compound  case  theory  remark  isotropic ¹¹⁹Sn hyperfine coupling a [MHz]  axial ¹¹⁹Sn hyperfine coupling b (A∥ = a + 2b) [MHz]
tetragonal rutile SnO<sub>2</sub>  Cr on the Sn site (Cr<sub>Sn</sub>), charge +2, spin 1, about C2v symmetry, nucleus: Sn with 6 O at 2.05 to 2.16 Å, 3.73 Å from the atom with the most spin, mean of 4 alike  PBEsol on HSE06 geometries  the isotropic part lacks core polarization  -27.1  -1.61